{"compound": "GaFeN8", "space_group": "P-1", "method": "TM", "remark": "doubtful: it includes the strain energy of another functional's geometry", "enthalpy of mixing ΔH_mix from the P-1 end members FeN4 and GaN4 [meV per atom]": 116.0}